Computed values

## CF2 adsorbed on Si(100)-(2×1), with one H on each dimer atom, coverage 0.85 per nm², reacted: CHF2 (with H from the surface, on Si)
ωB97M-V//r2SCAN+rVV10 results
remark: not checked against measurements; other products may be lower
reactive adsorption energy from the gas (negative if exothermic): -2.56 eV

## trisilylamine adsorbed on bare Si0.5Ge0.5(100), with buckled dimers (p(2×2)), coverage 0.82 per nm², reacted: split into SiH3 (on Ge) and Si2NH6 (on Si), 1 Si-N bond opened
RPBE-D3//r2SCAN+rVV10 results
remark: the same calculation in r2SCAN+rVV10 missed its lab check; one random arrangement of the alloy; other products may be lower
reactive adsorption energy from the gas (negative if exothermic): -1.64 eV

## Si(nPr)Cl3 adsorbed on hydroxylated monoclinic HfO2(-111), with 2.3 terminal OH and 2.3 bridging OH per nm², coverage 0.76 per nm², reacted: split into SiC3H7Cl2 (on Hf and O) and Cl (on Hf), 1 Si-Cl bond opened
rev-vdW-DF2//r2SCAN+rVV10 results
remark: not checked against measurements; other products may be lower
reactive adsorption energy from the gas (negative if exothermic): -2.12 eV

## GaEt3 adsorbed on dried amorphous SiO2, with strained, exposed Si and 1.4 free OH per nm², coverage 0.69 per nm², reacted: split into GaC4H10 (on O) and C2H5 (on Si), 1 Ga-C bond opened
r2SCAN+rVV10 results
remark: this method missed its lab check; one small patch, and a learned potential made the glass; the surface is metastable, as it has a lower form; other products may be lower
reactive adsorption energy from the gas (negative if exothermic): -3.44 eV